Simulation summary

Ni3Al4 (space group C2/m), +0.5% uniaxial strain along [010] / PBEsol / DOS near EF (about ±0.2 eV): 0.498 states/eV per atom